Calculated properties

With PBEsol on r2SCAN+rVV10 geometries, we obtain for a free-standing HfO₂ slab (parent phase: polar orthorhombic Pca21, orientation: (110), cation layers: 8) (polar c axis, 1 O adsorbed as peroxide per 36 Å² cell on each surface) (remark: not checked against measurements) an energy change from the bare film (per O added as a peroxide, taking up O2, negative if favorable) of -0.046 eV and a magnitude of the difference between its faces' vacuum levels of 0.00 eV.
With r2SCAN on r2SCAN+rVV10 geometries, we obtain for a free-standing ZrO₂ slab (parent phase: polar orthorhombic Pca21, orientation: (010), cation layers: 6) (top and bottom surfaces each with 1 adsorbed NH₃ per 27 Å² cell, polar direction c) (remark: not checked against measurements; the bare film is only metastable) an energy change from the bare film (per NH3 taken up, negative if favorable) of -1.421 eV.